Computed values

MgPdSn3 (C2/m) by DFT-r2SCAN → electric field gradient V_zz at Mg 2.02 ×10²¹ V/m², EFG asymmetry parameter η at the Mg site 0.49, Mg NQCC (absolute value) 9.71 MHz, frequency of the uppermost Mg NQR line 2.79 MHz, electric field gradient V_zz at Pd 1.99 ×10²¹ V/m², EFG asymmetry parameter η at the Pd site 0.16
La2NiGa8 (P4/mmm) by DFT-r2SCAN → ΔE_f -0.45 eV atom⁻¹
ordered Cs0.5Rb0.5YbP (P4mm) by r²SCAN+rVV10 shifted to the HSE06 gap → theoretical absorption onset energy minus bandgap 0.15 eV, lowest photon energy with direct absorption coefficient α_dir ≥ 10 μm⁻¹ 1.80 eV, direct-transition absorption coefficient α(589 nm) 18 per μm, ideal PCE at 0.5 μm absorber thickness (direct transitions only) 26.5 %
CrO3 (Amm2) by DFT-HSE06 → theoretical E_g 2.81 eV [observed: CrO3 (Ama2): optical gap 2.0 eV (crystalline)]
CaYPdAu (F-43m), 197Au Mössbauer spectrum by DFT-r2SCAN → nuclear quadrupole splitting of Au 0.00 mm/s
Ru3Al2B2 (Cmmm) by DFT-r2SCAN → bare Drude plasma energy 4.02 eV, lowest bare plasma energy over all polarisations 3.13 eV, opaque-surface solar absorptance α_sol 49 %, fraction of daylight transmitted by a 10-nm-thick film 30 %, interband ε_2 averaged over 800–2500 nm 25
MgInGa2 (Cmcm) by DFT-r2SCAN → lightness (L*) 91, CIE 1976 a* coordinate -1, colour coordinate b* -2, chroma C* 2
HoNi2B2 (C2/c) by DFT-r2SCAN → electric field gradient V_zz at Ni -2.47 ×10²¹ V/m², EFG asymmetry parameter η at the Ni site 0.88, Ni NQCC (absolute value) 9.68 MHz, frequency of the uppermost Ni NQR line 5.42 MHz, electric field gradient V_zz at B 0.84 ×10²¹ V/m², EFG asymmetry parameter η at the B site 0.58